Calculated properties

1. rutile GeO2 (P42/mnm), Se on O's site: DD-RSH-CAM emission width at 300 K (hole capture at charge 0) 0.65 eV